DFT results

Pb3Sn3S4Se2 (space group P3m1, #156), uniaxially strained by +2% along [0001]
functional: r²SCAN
energy relative to the unstrained structure: 1.146 meV/atom
stress along the uniaxial loading direction (positive for tension): 0.569 GPa